First-principles data

We ran HSE06 on a neutral platinum-site vacancy (V_Pt) in Fe₃CoPtNi₃ (Fmmm) (32-atom supercell) and found that its density of states within about 0.4 eV of the Fermi level is 0.290 states/eV per atom, its spin polarisation near the Fermi level is -32.77 %, its net spin moment of the cell is 55.64 μB and its largest spin moment on one atom is 3.377 μB. We ran HSE06 on a neutral platinum-site vacancy (V_Pt) in La₃Pt₂Si₄ (C2/m) (27-atom supercell) and found that its density of states within about 0.4 eV of the Fermi level is 0.451 states/eV per atom. We ran PBEsol on Hf substituting for Ti in TiIrCo2 (P4/mmm) (1 in 8) and found that its density of states within about 0.4 eV of the Fermi level is 1.159 states/eV per atom. We ran r2SCAN on hafnium incorporated on the titanium sublattice (Hf_Ti) (site 2 of 3) in Ta₄Ti₃C₇ (R3m) (16.7% Hf-doped) and found that its density of states within about 0.4 eV of the Fermi level is 0.272 states/eV per atom.